free-standing (-111) slab of monoclinic (P21/c) HfO2 with 6 cation layers, scandium doping in the second cation plane, 2 Sc in place of Hf plus 1 O vacancy per 44 Å², bare surfaces by one-shot HSE06 on r2SCAN+rVV10 orbitals and geometries (remark: not checked against measurements) -> solution energy (taking up bixbyite Sc2O3 and giving off monoclinic HfO2) 0.666 eV per Sc